{"formula": "α-quartz SiO2", "sg": "P3_221", "case": "complex formed by an oxygen self-interstitial and a substitutional carbon impurity at the silicon site (O_i–C_Si), defect charge +1, C1 point symmetry", "xc": "HSE06 at r2SCAN's lattice", "average C–O bond length over 3 bonds to the defect C [angstrom]": 1.277, "length of the defect's O-O bond [angstrom]": 1.318}
{"formula": "alpha-Al2O3", "case": "complex formed by an oxygen self-interstitial and a substitutional carbon impurity at the aluminum site (O_i–C_Al), defect charge +2, C1 point symmetry", "xc": "PBEsol at r2SCAN's lattice", "average C–O bond length over 3 bonds to the defect C [angstrom]": 1.385, "length of the defect's O-O bond [angstrom]": 1.412}